Computed values

Q: What does PET-OMAD-S (machine-learned potential) give for Hf$_4$PtGa intermetallic (I422, no. 97)?
A: The lowest optical phonon at the zone centre (negative if imaginary) is 69.34 cm⁻¹.

Q: What does r2SCAN give for VSc$_2$AsO$_8$ (I$\bar{4}$, no. 82) (+1% [001] uniaxial strain) (remark: doubtful)?
A: The hole mass (harmonic mean over directions) is 2.549 m_e.

Task: estimate the PBEsol result for CrCo$_{12}$Sn$_3$ intermetallic (P4/mmm, no. 123) (remark: doubtful).
Answer: volume 11.8 Å³/atom

Task: estimate the rev-vdW-DF2 result for the platinum copper oxide PtCuO$_4$ (I4$_1$md, no. 109).
Answer: magnetic moment 0.09 μB/atom

Q: What does r2SCAN give for the silver cadmium gallium telluride AgCdGaTe$_3$ (Cc, no. 9)?
A: The energy relative to the Cm order with 71% unlike pairs is -0.842 meV/atom.

Q: What does PBEsol+DMFT give for the chromium nitride CrN (I4/mmm, no. 139) (-1% [100] uniaxial strain)?
A: The largest lasting moment of a d shell in the paramagnet is 2.664 μB and the largest instantaneous moment of a d shell is 2.915 μB.

Q: What does CHGNet 0.3.0 (machine-learned potential) give for Ge$_7$C (P$\bar{4}$3m, no. 215) (+0.8% equibiaxial strain in (111))?
A: The energy relative to the unstrained cell is 0.255 meV/atom and the mean in-plane stress, positive in tension is 0.290 GPa.

Task: estimate the r2SCAN result for BaSeBr (Immm, no. 71).
Answer: formation energy -2.14 eV/atom

Task: estimate the PBEsol result for NbRh (P4/mmm).
Answer: formation energy -0.43 eV/atom

Q: What does r2SCAN give for the rubidium copper manganese chloride Rb$_2$CuMnCl$_6$ (P$\bar{3}$m1, no. 164)?
A: The theoretical band gap is 0.00 eV.

Q: What does PET-OMat-S (machine-learned potential) give for MnPtPd2 (P4/mmm)?
A: The bulk modulus is 153 GPa.

Q: What does PBEsol give for Co2RuSi5Ti (P3m1, no. 156)?
A: The formation energy is -0.52 eV/atom.

Task: estimate the PBEsol result for the manganese silicide Mn$_3$Si (Pm$\bar{3}$n, no. 223).
Answer: spin polarisation near the Fermi level 31.78 %, shear modulus (Hill average) 114.6 GPa, Young's modulus (Hill average) 301.3 GPa, elastic constant C11 450.1 GPa, elastic constant C12 181.5 GPa and elastic constant C44 103.0 GPa

Q: What does PET-OMat-S (machine-learned potential) give for ZrNi7 (P-6m2) (on the lattice of NbNi7)?
A: The elastic constant C44 is 58.83 GPa, the Poisson's ratio (Hill average) is 0.352, the longitudinal speed of sound in a polycrystal is 5.740 km/s, the transverse speed of sound in a polycrystal is 2.745 km/s and the elastic Debye temperature is 406.0 K.

Task: estimate the r2SCAN result for cubic perovskite GaLaO$_3$.
Answer: electron effective mass 0.60 m_e

Task: estimate the r²SCAN+rVV10 result for tetragonal urea (CH$_4$N$_2$O).
Answer: electron effective mass 0.75 m_e